Calculated properties

Calculations on the gas-phase ligand exchange IrHF5 + BH3 → IrH2F4 + BH2F with PBE0-D3(BJ) on a saddle from the learned potential OrbMol-v2 (remark: not checked against measurements; DFT didn't confirm this saddle; strong spin-orbit coupling is left out) yield a doublet transition-state energy without ZPE, relative to the free reactants of 41.2 kJ/mol.
With HSE06 on r2SCAN geometries, we obtain for a Ga atom (neighbours O at 1.81, 1.89 and 1.91 Å; H at 1.61 Å; nearest metal In at 2.97 Å; 1.61 Å from the defect) at an O vacancy holding one H (charge -1; as H on metal; the missing O was bonded to 3 In and 1 Ga; nearest metals Ga at 1.9 Å, In at 2.4 Å, In at 2.6 Å, In at 2.7 Å and In at 3.1 Å) in amorphous ternary oxide containing indium and gallium in a mole ratio of 1 to 1 (remark: such values missed their lab check; a learned potential made the glass; it may ionize in a larger cell; metals trap two of the electrons, and in HSE06 such forms are almost never as stable as charge +1; includes a lasting rearrangement of the glass) a nuclear quadrupole coupling constant C_Q of ⁷¹Ga of 31.6 MHz and a η (EFG) of 0.74.
With PBEsol at r2SCAN's lattice, we obtain for the (Li(i)–Zn(Si)) defect complex in silicon (0 charge state, symmetry close to C3v) a Li–Zn bond length at the defect (64-site supercell, single k-point) of 2.372 Å.
With PBEsol on HSE06 geometries, we obtain for Cu on Ge's site in diamond-cubic Ge (Fd-3m) (at the measured lattice, charge 0, spin 1/2, about Cs symmetry, nucleus: Ge with 4 Ge at 2.45 to 2.47 Å, 6.12 Å from the atom with the most spin, mean of 4 alike) (remark: probably depends on the cell's size; sensitive to the k-mesh; the isotropic part lacks core polarization) an isotropic hyperfine coupling A_iso of the ⁷³Ge nucleus of -1.97 MHz and a ⁷³Ge dipolar hyperfine constant T (A∥ = a_iso + 2T) of -0.88 MHz.